Calculated properties

Within r2SCAN, hexagonal In₂GaAlS₆ (P6̄m2) (0.5 GPa) (remark: doubtful) is found to have a directional harmonic mean hole mass ⟨1/mh*⟩⁻¹ of 0.509 m₀.
monoclinic Ta₂TiRuO₈ (P2/m) was studied in TPSS (remark: doubtful: it includes the strain energy of another functional's geometry), where its ΔHf equals -2.41 eV/atom.
Within SevenNet-l3i5 (machine-learned potential), orthorhombic TaNbO₄ (Cmmm) is found to have a softest optical mode frequency at q = 0 (negative if unstable) of 102.2 cm-1.
Within LDA, PdCoO₂ delafossite (biaxially strained by -1% in the (0001) plane) (remark: doubtful) is found to have a DOS near EF (about ±0.2 eV) of 0.177 states/eV per atom and a mean magnitude of the group velocity on the Fermi surface of 4.734 10⁵ m/s.
Within PBEsol, LaFe2P2 (I4/mmm) is found to have a volume per atom of 15.3 Å3/atom.
Within LDA, tetragonal Mg₆CdSn (P4/mmm) (remark: doubtful: the cell isn't fully relaxed) is found to have a DOS near EF (about ±0.2 eV) of 0.402 states/eV per atom.
Within PBEsol, TaRuN (P4/nmm) is found to have a softest optical mode frequency at q = 0 (negative if unstable) of 69.87 cm-1.
Within SevenNet-0 (machine-learned potential), monoclinic AuInMn₃O₈ (Cm) (remark: without LO-TO splitting) is found to have a maximum zone-center phonon frequency (no LO-TO splitting) of 560 cm-1.
orthorhombic PbZnO₂ (Pmma) was studied in rev-vdW-DF2, where its ρ_calc equals 6.929 g/cm³, its nearest-neighbor distance averaged over all atoms equals 2.102 angstrom, its lattice parameter along the a axis equals 5.702 angstrom, its b-axis length equals 5.742 angstrom, its unit-cell parameter c equals 4.459 angstrom and its avg. NN distance at the Pb site (4 neighbors) equals 2.370 angstrom.
Within PBE+D3(BJ), trigonal CuP₂SbSe₆ (P3̄1c) (biaxially strained by +0.8% in the (112̄0) plane) is found to have a lattice parameter along the a axis of 6.500 angstrom, a unit-cell parameter c of 12.99 angstrom, a ρ_calc of 5.073 g/cm³, a nearest-neighbor distance averaged over all atoms of 2.326 angstrom, a min. Se–1NN distance of 2.215 angstrom and a longest Se bond length in the first coordination shell of 2.217 angstrom.
orthorhombic ScGaB₂N₄ (Amm2) (uniaxial strain ∥ [010]: -0.5%) was studied in AM05, where its volume per atom equals 8.9 Å3/atom.
hexagonal Li₃Bi (P6₃/mmc) (uniaxial strain ∥ [112̄0]: +2.4%) was studied in PBEsol (remark: without LO-TO splitting), where its maximum zone-center phonon frequency (no LO-TO splitting) equals 405 cm-1.
Within PBEsol, rhombohedral Y₂CO (R3̄m) is found to have a volume per atom of 14.9 Å3/atom.
Within GLLB-SC, monoclinic TiO₂ (P2₁/c) (in the unit cell of HfO₂) (remark: doubtful: a control may not isolate what it is meant to, or may not be quite as described) is found to have an electron effective mass of 1.54 m₀. In experiments on unstrained TiO2 (anatase, I41/amd), the electron mass is 1 m_e (single crystal).
orthorhombic TaTi₂C₃ (Immm) (strained +4.5% in shear between [001] and [100]) was studied in MACE-MPA-0 (machine-learned potential), where its strain energy per atom equals 16.91 meV atom⁻¹ and its shearing stress equals 11.52 GPa.
rock-salt YN (Fm3̄m) (uniaxial strain ∥ [110]: +1.6%) was studied in RPBE, where its strain energy per atom equals 3.248 meV atom⁻¹ and its uniaxial tensile stress (negative in compression) equals 4.291 GPa.